Calculated properties

MgZnBiSbN4 in Pc, +2% biaxial strain in the (001) plane by r²SCAN -> median of the optical transition energies 4.755 eV, E$_{strain}$ 2.671 meV per atom, avg. in-plane stress (+ = tension) 1.700 GPa
BiCl$_{6}$MgRb in P312 by SCAN -> median of the optical transition energies 8.666 eV
GePb$_{4}$S$_{5}$ in I4, -2.4% biaxial strain in the (001) plane, other dimensions held by r²SCAN -> median of the optical transition energies 3.171 eV, E$_{strain}$ 15.15 meV per atom, avg. in-plane stress (+ = tension) -4.043 GPa
Si4Ge3Sn in Cmm2 by LAK -> median of the optical transition energies 4.107 eV
SrGeP2O8 in C2/m, +2.4% biaxial strain in the (001) plane by r²SCAN -> median of the optical transition energies 12.79 eV, E$_{strain}$ 9.717 meV per atom, avg. in-plane stress (+ = tension) 5.545 GPa
CdZnPbO4 in P2/m, on the lattice of CdZnSnO4 by PBEsol -> median of the optical transition energies 5.733 eV
Cl$_{4}$Si in I-43m by LDA -> median of the optical transition energies 10.04 eV, hole effective mass (harmonic mean over directions) 2.873 m_e
tetragonal BaTiO3 in P4mm, +1.8% shear strain between [100] and [001] by AK13 -> median of the optical transition energies 6.423 eV